Computed values

crystal & case & functional & remark & equilibrium charge state for any Fermi level position in the Si gap [e] \\
\hline
a Si dangling bond (backed by two O and one Si) with added F near the interface of SiO2 on Si(110) & 1.4 Å into the amorphous SiO2 from interface 1 & HISS & one site in one model; shallow levels aren't counted; a lower structure may be missing & 0.00 \\
Si dangling bond (backed by two N and one O) with added NH2 near the interface of Si4O5N2 on Si(001) & 1.9 Å into the amorphous Si4O5N2 from interface 1 & DFT (r2SCAN) & one site in one model; shallow levels aren't counted; a lower structure may be missing & 0.00 \\